At the r²SCAN+rVV10 level, Bi(N₃)₃ (space group P1̄) shows a magnetization M of 0.00 μ_B/atom.